## Ni2GeSi (P21/m), (001) surface, 5.7 Å film
DFT (PBEsol) results
workfunction: 4.40 eV